formula  system  theory  remark  lg(k_fwd/s⁻¹) at 200 °C  lg(k_fwd/s⁻¹) at 300 °C  lg(k_fwd/s⁻¹) at 400 °C
Ru(acac)3* → Ru(acac)2* + acac* on H-precovered Ru(0001) (7.5 H/nm²)  1.59 nm² cell, acac: acetylacetonate  harmonic transition-state theory on r2SCAN+rVV10//rev-vdW-DF2  the same calculation in rev-vdW-DF2 missed its lab check on clean surfaces' barriers; DFT didn't follow the whole path; may be too fast, as any rise to the separated fragments isn't counted  9.4  10.0  10.4